Simulation summary

crystal & case & method & remark & energy to replace one rhodium atom with molybdenum using the elemental solids as reservoirs [eV] & E$_{seg}$ (vs. equivalent site 3.3 Å deep, negative when this site is preferred) [eV] \\
\hline
Mo in place of one Rh atom 0.8 Å below the Si-terminated MnP-type RhSi(011) surface & axes b < a < c & r²SCAN+rVV10 on rescaled rev-vdW-DF2 geometries & the same calculation in rev-vdW-DF2 missed its lab check on pure metals & 2.45 & 0.35 \\